PBEsol predicts that the F-doped (21-31) twin boundary in hcp Ru (number of solute atoms per unit GB area = 1.07 nm⁻²) (remark: the same calculation in r2SCAN missed its lab check) has a lowest segregation energy E_seg,min with respect to the most stable solute site in bulk Ru (negative if bound) of -2.24 eV.